Simulation summary

PBEsol predicts that MgSc₂Pd₃ (space group P4/mmm, no. 123) (remark: without LO-TO splitting) has a highest optical phonon frequency at Γ of 297 cm-1. WC gives lead incorporated on the molybdenum sublattice (PbMo) (next to 8 Ge and 2 Si) in MoGeSi (space group P4/mmm, no. 123) (on 1 of 8 sublattice sites) a DOS within ~0.4 eV of EF of 0.355 states/eV per atom. MS1 gives La₄PdPS₂ (space group P2/m, no. 10) an enthalpy of formation of -1.69 eV per atom. vdW-DF3-opt1 gives MoIr₄Cu₃Al₄ (space group C2, no. 5) a DOS within ~0.4 eV of EF of 0.498 states/eV per atom. r2SCAN predicts that the (11-20) surface plane of CaYCu₂Ge₂ (space group P-3m1, no. 164) (8.4 Å thick film) has a γ_surf of 1.37 J m⁻². HSE06 gives the (11-20) surface plane of ScMoO₂ (space group R-3m, no. 166) (10.6 Å thick film) a WF of 2.05 eV. LDA predicts that a neutral tin self-interstitial (Snᵢ) in Y₄InSnC₂ (space group P-6m2, no. 187) (32-atom host supercell) has a DOS within ~0.4 eV of EF of 0.429 states/eV per atom. PBEsol gives indium incorporated on the zinc sublattice (InZn) in SrZnCl₄ (space group C2/c, no. 15) (on 1 of 4 sublattice sites) a unit cell dimension a of 9.296 Å, a length of lattice vector b of 14.23 Å, a unit-cell parameter c of 6.568 Å, an average nearest-neighbor distance at the 4-coordinate dopant site of 2.591 Å and a change in cell volume per atom of 3.640 %.